DFT results

MACE-MPA-0 (machine-learned potential) predicts that GeSi11 (Pmm2) has a formation energy of 0.00 eV per atom.

PET-OMat-S (machine-learned potential) predicts that In5AlP6 (P3m1) has a formation energy of -0.28 eV per atom.

GGA-PBE gives ZrV6Ge4Si2 (P6/mmm) a formation energy of -0.47 eV per atom.

GGA-PBE predicts that HfZrSi2 (Cmmm) has a formation energy of -0.51 eV per atom.

GGA-PBEsol gives NiSiAs (F-43m) a formation energy of -0.18 eV per atom.

LDA gives Sr2MnCoO6 (P4/mmm) a formation energy of -2.38 eV per atom.

LAK gives Ti4Si3Ge (P2/m) (remark: doubtful: it includes the strain energy of another functional's geometry) a formation energy of -0.40 eV per atom.

r²SCAN predicts that Zr2Ti3N5 (C2/m) has a formation energy of -1.93 eV per atom.

GGA-PBEsol gives WMoAl10 (P312) a formation energy of -0.20 eV per atom.

r²SCAN gives InAl5P6 (Cm) a formation energy of -0.67 eV per atom.

SevenNet-0 (machine-learned potential) predicts that Hf2N2S (P-3m1) has a formation energy of -1.81 eV per atom.

PET-OMat-S (machine-learned potential) gives Li4GaH4 (I4/m) a formation energy of -0.24 eV per atom.